Computed values

With RPA@PBEsol on r²SCAN+rVV10 geometries, we obtain for an antiparallel bilayer of PtS2 on H-MoTe2 midway between AbA BaC and AbA CbA stacking (sites lettered from the bottom, anions in capitals, strained to a common lattice) (remark: not checked against measurements; sensitive to the layer spacing, which this method didn't relax) an E − E(AbA BaC) of 21.32 meV per unit cell.
Calculations on an antiparallel bilayer of CdI2-type ZnCl2 on H-MoTe2 in AbA CbA stacking (sites lettered from the bottom, anions in capitals, strained to a common lattice) with LDA (remark: not checked against measurements) yield an E − E(AbA BaC) of 10.47 meV per unit cell, a van der Waals gap (distance between facing atomic planes) of 3.334 Å, an electrostatic potential of the top vacuum region relative to the bottom one of 146.8 mV, an interlayer shear mode (SM) frequency for rigid layers of 12.9 cm^-1 and a rigid-layer breathing mode frequency of 27.7 cm^-1.